First-principles data

With LDA, we obtain for a sheet of Fe2PCl (P4mm) (3 layers) (remark: doubtful) a density of states within about 0.2 eV of the Fermi energy of 0.755 states/eV per atom. Calculations on Al substituting for Si (AlSi) (next to 4 Ge) in Ge3Si2C (P3m1) (1 in 8) with PBEsol yield a density of states within about 0.4 eV of the Fermi energy of 0.185 states/eV per atom. With PET-OMAD-S (machine-learned potential), we obtain for GaAlIn2P4 (Pm) an ω_max(Γ) of the simulation cell of 420.7 cm-1 and a ΔE_mix vs. Pmn21 InAlP2 and Pmn21 InGaP2 of 0.895 meV/atom. With PBEsol, we obtain for TiZrGeSi3 (C2) a formation energy from the elements of -0.61 eV atom⁻¹. With PBEsol, we obtain for neutral Zn on the Cd site (ZnCd) in Zn2CdMgS4 (P3m1) (32-atom cell, from the pure elements) (remark: doubtful: it includes the strain energy of another functional's geometry) a formation energy E_f of -0.27 eV. With PBE, we obtain for a (10-10) slab of wurtzite MgTe (P63mc) (4.0 Å film) an ionization potential (IP) of 5.81 eV. With r2SCAN, we obtain for Al2V3MnB4 (Cm) a ρ of 5.162 g/cc, a ⟨d_NN⟩ of 2.032 Å, a lattice parameter along the a axis of 5.925 Å, a length of lattice vector b of 5.979 Å, a unit-cell parameter c of 5.733 Å and a conventional-cell β of 105.0 °. With LDA, we obtain for the (11-20) surface of GaAlSb2 (R3m) (8.6 Å film) an ionization potential (IP) of 4.88 eV. Calculations on SnAlY2Si2 (P-1) with PBEsol yield a density of states within about 0.4 eV of the Fermi energy of 0.407 states/eV per atom. Calculations on a (110) slab of MoB4 (Immm) (7.6 Å film) with PBE (remark: doubtful: it includes the strain energy of another functional's geometry) yield a γ_surf of 1.99 J/m². Calculations on Ge substituting for Si (GeSi) in Ag2SrSi2 (I4/mmm) (1 in 10) with PBE yield an energy of substitution of -0.10 eV. Calculations on NbSnS4 (P3m1) with rev-vdW-DF2 yield a density of states within about 0.4 eV of the Fermi energy of 0.329 states/eV per atom. With MACE-MPA-0+D3(BJ) (machine-learned potential), we obtain for Ga substituting for Zn (GaZn) (site 2 of 2) in ZnMgO2 (P3m1) (1 in 8) an energy of substitution of -0.22 eV. Calculations on a (010)-oriented film of WTaSi4 (about 8 Å thick ({001} on the underlying tetragonal axes), with Al for the outermost Si) with PBE (remark: doubtful) yield a density of states within about 0.2 eV of the Fermi energy of 0.513 states/eV per atom. Calculations on Ir3Ru7 (P3m1) with PBE yield a density of states within about 0.4 eV of the Fermi energy of 0.850 states/eV per atom. With LDA, we obtain for a (11-20) slab of GaHf (P-6m2) (7.8 Å film) (remark: doubtful: it includes the strain energy of another functional's geometry) a γ_surf of 1.52 J/m².